Calculated properties

K2LaNb5O15 (P4/mbm)
functional: r²SCAN
unsigned quadrupole coupling constant (QCC) of La: 5.39 MHz
highest NQR transition frequency for La: 1.15 MHz

K2MoF5 (C2/c)
functional: r2SCAN+U
unsigned quadrupole coupling constant (QCC) of Mo: 4.74 MHz
highest NQR transition frequency for Mo: 1.40 MHz

SrLaPd4Sn2 (P-6m2)
functional: r²SCAN
unsigned quadrupole coupling constant (QCC) of La: 52.7 MHz
highest NQR transition frequency for La: 11.3 MHz
electric field gradient (EFG) V_zz at tin nuclei: 13.8 ×10²¹ V/m²
EFG asymmetry (Sn): 0.00

Sr2PdZn3Ge4 (P-4m2)
functional: r²SCAN
unsigned quadrupole coupling constant (QCC) of Pd: 6.62 MHz
highest NQR transition frequency for Pd: 1.99 MHz

Zr2TaAl (Pmmm)
functional: r²SCAN
unsigned quadrupole coupling constant (QCC) of Ta: 1367 MHz
highest NQR transition frequency for Ta: 284 MHz
electric field gradient (EFG) V_zz at aluminum nuclei: -1.13 ×10²¹ V/m²
EFG asymmetry (Al): 0.82
unsigned quadrupole coupling constant (QCC) of Al: 4.01 MHz
highest NQR transition frequency for Al: 1.09 MHz

BaMgAuSn2 (I-4m2)
functional: r²SCAN
unsigned quadrupole coupling constant (QCC) of Mg: 4.69 MHz
highest NQR transition frequency for Mg: 1.41 MHz
electric field gradient (EFG) V_zz at tin nuclei: -16.4 ×10²¹ V/m²
EFG asymmetry (Sn): 0.37

Ba5InGe2 (I4/mcm)
functional: r²SCAN
unsigned quadrupole coupling constant (QCC) of Ge: 47.6 MHz
highest NQR transition frequency for Ge: 7.93 MHz

Ru2AlGe (Pmma)
functional: r²SCAN
unsigned quadrupole coupling constant (QCC) of Ge: 8.17 MHz
highest NQR transition frequency for Ge: 1.36 MHz